Computed values

compound  space group  case  method  result
Ta5MoN6  P-6  Mo_Ta^{×} (site 3 of 4), calculated in a cell of 36 atoms  HSE  mean density of states in a window of roughly ±0.4 eV centred on E_F 0.255 states/eV per atom
LaScB2O6  R-3  Ba_La, 1 out of 4  r²SCAN  cell spin magnetic moment 1 μ_B; highest spin moment of any atom 0.067 μ_B
SrMgSn(001) surface  Pnma  thickness t = 17.5 Å  r²SCAN  average nearest-neighbor distance 3.065 Å; vertical distance between the film's topmost and bottommost nuclei 16.58 Å; minimum distance between any two atoms 2.823 Å
V5RhSi2  P-4m2  Cu_Rh, 1 out of 4  HISS  mean density of states in a window of roughly ±0.4 eV centred on E_F 0.465 states/eV per atom